First-principles data

We ran one-shot HSE06 on r²SCAN+rVV10 orbitals and geometries on a freestanding (101)-oriented tetragonal HfO2 (P42/nmc) thin film with a thickness of 6 cation layers (indexed on a 3.6 × 3.6 × 5.2 Å cell, bare, doped with 1 La for Hf and 1 F for O per 45 Å² cell, dopants in the middle layers) (remark: not checked against measurements; the doped film is only metastable) and found that its solution energy (taking up hexagonal La2O3 and HF and giving off monoclinic HfO2 and H2O) is -0.679 eV per La. When a free-standing Hf0.5Zr0.5O2 slab (parent phase: polar orthorhombic Pca21, orientation: (001), cation layers: 6) (polar axis c, Hf and Zr in alternate planes, 1×2 cell, with 2 × (OH⁻ added on the positive face and H⁺ added on the negative face), doped with 2 La for Hf and 1 O vacancy per 53 Å² cell, dopants in the outermost cation layer at the polarization's positive face) is calculated with PBEsol on r²SCAN+rVV10 geometries (remark: not checked against measurements; includes a lasting rearrangement of the host), the solution energy (taking up hexagonal La2O3 and giving off monoclinic HfO2) is -0.724 eV per La.